* solid Zr(C16H22Si)Cl2 (C16H22Si has SMILES CC(C)(C)c1c[cH-]c([Si](C)(C)c2ccc[cH-]2)c1), molecular crystal in P21/c with Z = 4 in the primitive cell, ordered approximant of a disordered structure: PBE0-D4//rev-vdW-DF2 (remark: the same calculation in rev-vdW-DF2 missed its lab check on differences between like compounds) electronic energy change on sublimation (no vibrational terms) 112.9 kJ/mol, ΔH_sub(298 K) estimated as ΔE_static − 2RT 108.0 kJ/mol, dispersion component (D4) of the static energy of sublimation 113.6 kJ/mol
* clean TiN(100) surface, ordered monolayer of the thiol C2H6S (R-SH → RS* + ½ H2, R = ethyl), Γ = 4.48 molecules nm⁻², 2/cell: BEEF-vdW on rev-vdW-DF2 geometries (remark: not checked against measurements) grafting energy per molecule from the vapour onto the ungrafted surface (favourable when negative) -0.96 eV, work function Φ of the uncoated substrate 3.14 eV
* (2×1)-reconstructed Si(100) carrying one H on every dimer atom, etch step (*Si)2(*SiH)SiH + H2O(g) → (*Si)2SiH(OH) + *SiH2 (H2O breaking the Si-Si dimer bond), simulation cell with a 1.18 nm² cross-section parallel to the surface: HSE06-D3(BJ)//r2SCAN+rVV10 (remark: r2SCAN+rVV10 missed its lab check on barriers) E(TS) − E(adsorbed state) 1.34 eV, ETS − E_separated reactants 1.12 eV, backward reaction barrier 1.79 eV, effective barrier, defined as the largest rise from any state to a later state 1.34 eV
* the reaction BC* → B* + C* on Si-terminated tetragonal MoSi2(112): rev-vdW-DF2 (remark: not checked against measurements; the surface itself rearranges; an adsorbed atom has sunk below the surface) reaction energy relative to isolated adsorbed species, without coadsorbate interactions 0.80 eV
* amorphous indium gallium zinc oxide with an atomic ratio of In:Ga:Zn = 2:1:1, H atom (neighbours Zn at 1.70 Å (which has 3 O), In at 2.08 Å (5 O), In at 2.17 Å (4 O); nearest O at 2.59 and 2.66 Å) at an O vacancy holding one H (charge +1; as H on metal; the missing O was bonded to 3 In and 1 Zn; nearest metals Zn at 1.9 Å, In at 2.2 Å, In at 2.4 Å, In at 2.6 Å and In at 3.5 Å): LAK on r2SCAN geometries (remark: such values missed their lab check, which had only other elements; a learned potential made the glass) ²H quadrupolar coupling constant (C_Q) 0.045 MHz, ηQ 0.57
* clean Cu(111) surface, reaction C5H4N* + H2O → pyridine + OH* at a full inhibitor layer of pyridine (bound by pyridine → C5H4N* + ½ H2; 4.7 per nm²), cell footprint 1.48 nm²: r2SCAN+rVV10 (remark: this method missed its lab check on layers' densities and losses) final-state energy with products adsorbed, relative to reactants at infinite separation -0.53 eV, E(separated products) − E(separated reactants) 0.17 eV, desorption energy of the gaseous by-product 0.69 eV
* gas-phase dissociative electron attachment e⁻ + LaCl2(NHMe) → LaCl(NHMe)⁻ + Cl: ωB97M-V//ωB97X-D3(BJ) (remark: not checked against measurements) 0 K thermochemical limit for the reaction 4.58 eV
* NH2 adsorbed on Ru(0001) precovered with 11.8 O per nm², 1.02 nm² cell: rev-vdW-DF2 d(N_ads–Ru_surf), shortest 2.07 Å, longest N-H bond length in the adsorbate 1.03 Å